Simulation summary

compound	space group	functional	E_f [eV per atom]
sodium gold oxide Na4AuO	Cmcm, no. 63	optB86b-vdW	-0.72
WRe3 intermetallic	P6_3/mmc, no. 194	r2SCAN	0.16
KGaAl6	R-3m	r2SCAN	0.03
SrCu3Sn4O12	Im-3	r²SCAN+U	-1.76
calcium lanthanum carbide CaLaC4	I4_1/amd, no. 141	r2SCAN	-0.23
platinum gold hydride PtAu3H	R3m, no. 160	r2SCAN	0.06
BaCoTeO6	P312, no. 149	r²SCAN+U	-1.70
La6Al14Sn20Sb19	P-3m1	r2SCAN	-0.40
CaPb4Se5	P4/nmm	r²SCAN+rVV10	-0.99
Mo2TcC	R-3m	r2SCAN	0.06
LiPtAl2 intermetallic	Fm-3m, no. 225	PBEsol	-0.83
titanium manganese cobalt germanide TiMnCo4Ge2	I4_1/amd, no. 141	r2SCAN	-0.39
vanadium molybdenum carbide V2MoC3	P-6m2, no. 187	r2SCAN	-0.32
Ce3Be3Cr2O12	Ia-3d	r²SCAN+U	-3.14
Ag4HgP12	P21/c	r2SCAN	-0.03
rhodium niobium oxide RhNbO4	I4_1md, no. 109	r2SCAN	-2.07